Computed values

scheelite-type bismuth orthoarsenate | r2SCAN meta-GGA | E_ST (hole): 0.18 eV | self-trapped hole (STH) level above E_v: 1.52 eV
ZnPtF6 (R-3) | r2SCAN meta-GGA | E_ST (hole): 0.64 eV | self-trapped hole (STH) level above E_v: 1.57 eV
NaTl2PO4 (P2_1/m, monoclinic) | r2SCAN meta-GGA | E_ST (hole): 0.61 eV | self-trapped hole (STH) level above E_v: 1.91 eV
yttrium oxide hydroxide (YO(OH)) (Pnma, orthorhombic) | r2SCAN+rVV10 | E_ST (hole): 0.49 eV | self-trapped hole (STH) level above E_v: 1.92 eV